* gaseous Ge(OH)4, name: tetrahydroxygermane: G0W0@ωB97X-D3(BJ)//ωB97X-D3(BJ) (remark: not checked against measurements) binding energy of occupied level 9 (counted from the highest, with levels of like energy grouped) 31.2 eV, binding energy of occupied level 10 (counted from the highest, with levels of like energy grouped) 32.2 eV
* gaseous C2F5Cl, name: chloropentafluoroethane: G0W0@ωB97X-D3(BJ)//ωB97X-D3(BJ) (remark: not checked against measurements) binding energy of occupied level 9 (counted from the highest, with levels of like energy grouped) 20.4 eV, binding energy of occupied level 10 (counted from the highest, with levels of like energy grouped) 21.3 eV, binding energy of occupied level 11 (counted from the highest, with levels of like energy grouped) 21.6 eV, binding energy of occupied level 12 (counted from the highest, with levels of like energy grouped) 23.3 eV, binding energy of occupied level 13 (counted from the highest, with levels of like energy grouped) 25.6 eV, binding energy of occupied level 14 (counted from the highest, with levels of like energy grouped) 27.7 eV